Calculated properties

When thermal-mode ALD Mo on Mo(110) (precursor: MoO2I2, co-reactant: HCOOH) (doses: 10 Pa for 2 s then 100 Pa for 10 s, with 5 s purges) is calculated with a mean-field microkinetic model on rev-vdW-DF2 (worse than guessing on published processes) (remark: this model missed its lab check; saturation is unsure, as dense layers rebuild the surface; no growth of Mo; that may be false, as this functional puts deposition too far uphill), the net areal density of Mo atoms added per cycle at 100 °C is 0.00 atoms/nm².
We ran rev-vdW-DF2 on rhombohedral ZrBr (R-3m) (remark: not checked against measurements; its phonons are doubtful) and found that its harmonic formation free energy at 200 °C relative to solid Zr and gaseous Br2 at 1 bar is -0.962 eV atom⁻¹, its harmonic formation free energy at 300 °C relative to solid Zr and gaseous Br2 at 1 bar is -0.918 eV atom⁻¹ and its harmonic formation free energy at 400 °C relative to solid Zr and gaseous Br2 at 1 bar is -0.873 eV atom⁻¹.
We ran rev-vdW-DF2 on the surface reaction SiHOC(CH3)(CHC(CH3)(O))(ads) → SiOC(CH3)(CHC(CH3)(O))(ads) + H(ads) on MnP-type RhSi(011) with Si termination (lattice parameters b < a < c) and found that its Si-H bond length in the transition state (breaking bond) is 2.04 angstrom, its TS imaginary mode frequency with a frozen slab (absolute value) is 486 1/cm, its transition-state net Bader charge of the adsorbate is -0.94 e and its ΔZPE‡ (forward) is -0.11 eV.
When the gas-phase dissociative ionization e⁻ + MoOCl4 → MoCl4⁺ + O + 2 e⁻ is calculated with r2SCAN-D4//ωB97X-D3(BJ) (remark: not checked against measurements), the 0 K thermochemical threshold energy is 13.59 eV.